DFT results

Formula  Symmetry  Theory  Result
Pd₂Cd₅Au  Cmmm  r²SCAN  lowest optical phonon at the zone centre (negative if imaginary) 29.44 cm⁻¹
Mg₆ZrSn  Amm2  PBEsol  electron-phonon coupling constant λ 0.401; electrons' mean free path at 300 K 7.810 nm